DFT results

| formula | system | functional | remark | stable charge with the Fermi level at the VBM of 4H-SiC [e] | stable charge with the Fermi level at the CBM of 4H-SiC [e] |
|---|---|---|---|---|---|
| V_C near the polar-face nitrided SiO2–4H-SiC interface | 3.8 Å into the 4H-SiC from interface 1, the Si face, (0001), of 4H-SiC against nitrided SiO2, at a site bonded to 4 Si | TASK | one site in one model; shallow levels aren't counted | 2 | -2 |